Simulation summary

hybrid DFT (HSE06) gives a hafnium-for-gadolinium substitution in cubic GdNiSb (substitution level 1/8) (remark: doubtful: the k-mesh, or the interpolation on it, may be too coarse) a net magnetic moment of the simulation cell (spin only) of 50 Bohr magnetons.

hybrid DFT (HSE06) predicts that the (100) facet of tripotassium vanadate (K3VO4) (I-42m, no. 121) (d_slab = 13.9 Å) has a mean nearest-neighbour distance of 2.057 Å, a film thickness t from the outermost nuclear positions of 12.55 Å and a shortest interatomic contact of 1.700 Å.